The (P_Si + Hf_Si) complex in β-trisilicon tetranitride (C1 geometry, q = -3) was studied in RPBE at r2SCAN's lattice (remark: further local modes may be missing), where its mean P–N distance (defect P to 2 N neighbours) equals 1.856 Å.